{"formula": "the reaction SiH2* → SiH* + H* on Ru(0001)", "xc": "r2SCAN+rVV10//rev-vdW-DF2", "remark": "not checked against measurements", "ΔE_rxn (species adsorbed separately) [eV]": -0.11}
{"formula": "the reaction CH3NH* → CH3N* + H* on Mo(321)", "xc": "r2SCAN+rVV10//rev-vdW-DF2", "remark": "not checked against measurements", "ΔE_rxn (species adsorbed separately) [eV]": -0.57}